crystal & system & method & remark & result \\
\hline
Si-terminated (021) surface of C49-TiSi$_{2}$ containing one Mo-on-Ti point defect at a depth of 4.2 Å & axes labelled so that a < c < b & RPBE on rescaled rev-vdW-DF2 geometries & the same calculation in rev-vdW-DF2 missed its lab check on pure metals; the real surface would probably be partly covered by its own adatoms & energy to replace one titanium atom with molybdenum using the elemental solids as reservoirs 0.85 eV; segregation energy relative to the equivalent site 4.5 Å below the surface (negative if this site is favored) -0.09 eV \\
Sc in place of one Si atom 4.4 Å below the Si-terminated tetragonal MoSi2(112) surface & - & rev-vdW-DF2 & this method missed its lab check on pure metals & energy to replace one silicon atom with scandium using the elemental solids as reservoirs 0.79 eV \\
Ga_Ru in Ru(10-11) (site depth 4.4 Å) & - & BEEF-vdW on rescaled rev-vdW-DF2 geometries & the same calculation in rev-vdW-DF2 missed its lab check on pure metals & ΔE$_{sub}$ (Ga from GaH$_{3}$(g) − 3/2 H$_{2}$(g), Ru to Ru(s)) -1.44 eV \\
Pd in place of one Zr atom 4.6 Å below the Si-terminated ZrSi2(021) surface & axes c < a < b & r2SCAN+rVV10 on rescaled rev-vdW-DF2 geometries & the same calculation in rev-vdW-DF2 missed its lab check on pure metals & energy to replace one zirconium atom with palladium using the elemental solids as reservoirs 3.14 eV \\
Ge substituting for Cu in amorphous Cu$_{50}$Ta$_{50}$ & mean value over the sites sampled & RPBE on r2SCAN geometries & not checked against measurements; a learned potential made the glass; only 2 sites gave a value & substitution energy relative to bulk Ge and bulk Cu -0.59 eV \\
Sb substituting for W in amorphous W$_{50}$Si$_{20}$N$_{30}$ & mean value over the sites sampled & RPBE on r2SCAN geometries & not checked against measurements; a learned potential made the glass & substitution energy relative to bulk Sb and bulk W 1.93 eV \\
TaSi$_{2}$(10-12) slab with one Ir atom substituted at the Ta site 3.3 Å below its Si-terminated surface & - & rev-vdW-DF2 & this method missed its lab check on pure metals & energy to replace one tantalum atom with iridium using the elemental solids as reservoirs 0.74 eV; segregation energy relative to the equivalent site 4.2 Å below the surface (negative if this site is favored) -0.37 eV \\
substitutional Ir at the Si site 5.0 Å below the Ni/Si-terminated NiSi(010) surface & indexed with b < a < c & r2SCAN+rVV10 on rescaled rev-vdW-DF2 geometries & the same calculation in rev-vdW-DF2 missed its lab check on pure metals & energy to replace one silicon atom with iridium using the elemental solids as reservoirs 2.47 eV \\
Ga substituting for Nb in amorphous Ni$_{60}$Nb$_{40}$ & mean value over the sites sampled & PBEsol on r2SCAN geometries & not checked against measurements; a learned potential made the glass; only 2 sites gave a value & substitution energy relative to bulk Ga and bulk Nb -0.29 eV \\
Ir_Ta in Ta(110) (site depth 2.2 Å) & - & rev-vdW-DF2 & this method missed its lab check on pure metals & energy to replace one tantalum atom with iridium using the elemental solids as reservoirs -1.41 eV; segregation energy relative to the equivalent site 4.6 Å below the surface (negative if this site is favored) 0.50 eV \\
substitutional Ru at the Ti site 0.4 Å below the Si/Ti-terminated TiSi(210) surface & cell axes ordered b < c < a & r2SCAN+rVV10 on rescaled rev-vdW-DF2 geometries & the same calculation in rev-vdW-DF2 missed its lab check on pure metals & energy to replace one titanium atom with ruthenium using the elemental solids as reservoirs 0.35 eV; segregation energy relative to the equivalent site 5.1 Å below the surface (negative if this site is favored) -1.07 eV \\
substitutional Rh at the Si site 2.1 Å below the Ru/Si-terminated CsCl-type RuSi(110) surface & - & BEEF-vdW on rescaled rev-vdW-DF2 geometries & the same calculation in rev-vdW-DF2 missed its lab check on pure metals & energy to replace one silicon atom with rhodium using the elemental solids as reservoirs 1.95 eV; segregation energy relative to the equivalent site 4.2 Å below the surface (negative if this site is favored) -0.20 eV \\
Sb in place of one Sc atom in the top plane of the Sc-terminated ScSi(010) surface & axes c < a < b, Sb relaxes off the site & r2SCAN+rVV10 on rescaled rev-vdW-DF2 geometries & the same calculation in rev-vdW-DF2 missed its lab check on pure metals; metastable, as the impurity lies lower away from the site & ΔE$_{sub}$ (Sb from SbH$_{3}$(g) − 3/2 H$_{2}$(g), Sc to Sc(s)) 0.69 eV; segregation energy relative to the equivalent site 4.8 Å below the surface (negative if this site is favored) -1.52 eV \\
Hf substituting for Cu in amorphous Cu$_{50}$Zr$_{50}$ & mean value over the sites sampled & PBEsol on r2SCAN geometries & not checked against measurements; a learned potential made the glass & substitution energy relative to bulk Hf and bulk Cu 1.19 eV \\
Ga substituting for Ru in amorphous Ru$_{37}$Ta$_{37}$N$_{26}$ & mean value over the sites sampled & r2SCAN meta-GGA & not checked against measurements; a learned potential made the glass; only 2 sites gave a value & substitution energy relative to bulk Ga and bulk Ru -0.16 eV \\
Al_Ta defect at a depth of 3.3 Å in N-terminated ε-TaN(10-11) & - & r2SCAN+rVV10 on rescaled rev-vdW-DF2 geometries & the same calculation in rev-vdW-DF2 missed its lab check on pure metals & energy to replace one tantalum atom with aluminum using the elemental solids as reservoirs 1.78 eV \\
Li substituting for Ru in amorphous Ru$_{46}$W$_{28}$N$_{26}$ & mean value over the sites sampled & RPBE on r2SCAN geometries & not checked against measurements; a learned potential made the glass; only 2 sites gave a value & substitution energy relative to bulk Li and bulk Ru -0.17 eV \\
substitutional H at the Rh site 0.2 Å below the Al/Rh-terminated RhAl(110) surface & H at the side of the vacancy, vacancy formation included & r2SCAN+rVV10 on rescaled rev-vdW-DF2 geometries & the same calculation in rev-vdW-DF2 missed its lab check on pure metals & replacement energy of Rh by H, with ½ H$_{2}$(g) as the H source and solid Rh as the Rh reservoir 1.28 eV; segregation energy relative to the equivalent site 4.3 Å below the surface (negative if this site is favored) -1.61 eV \\
Sb substituting for Ti in amorphous Ti$_{35}$Al$_{15}$N$_{50}$ & mean value over the sites sampled & RPBE on r2SCAN geometries & not checked against measurements; a learned potential made the glass & substitution energy relative to bulk Sb and bulk Ti 4.27 eV \\
Ru in place of one Ni atom 1.4 Å below the Al-terminated NiAl(100) surface & - & rev-vdW-DF2 & this method missed its lab check on pure metals; the clean slab may be magnetic & substitution energy of Ru for Ni relative to solid Ru and ferromagnetic bulk Ni -0.21 eV \\
Zr in place of one Cu atom in the top plane of the Cu(111) surface & - & r2SCAN+rVV10 on rescaled rev-vdW-DF2 geometries & the same calculation in rev-vdW-DF2 missed its lab check on pure metals & energy to replace one copper atom with zirconium using the elemental solids as reservoirs 0.20 eV; segregation energy relative to the equivalent site 4.1 Å below the surface (negative if this site is favored) -0.51 eV \\
Y substituting for Ru in amorphous Ru$_{70}$Ta$_{30}$ & mean value over the sites sampled & RPBE on r2SCAN geometries & not checked against measurements; a learned potential made the glass & substitution energy relative to bulk Y and bulk Ru 0.81 eV \\
Ir_Si in WSi$_{2}$(112) (tetragonal phase, Si termination, depth 0.5 Å) & - & rev-vdW-DF2 & this method missed its lab check on pure metals & energy to replace one silicon atom with iridium using the elemental solids as reservoirs 0.15 eV; segregation energy relative to the equivalent site 4.4 Å below the surface (negative if this site is favored) -2.14 eV \\
Pt substituting for Ti in amorphous Ti$_{35}$Al$_{15}$N$_{50}$ & mean value over the sites sampled & RPBE on r2SCAN geometries & not checked against measurements; a learned potential made the glass & substitution energy relative to bulk Pt and bulk Ti 2.90 eV \\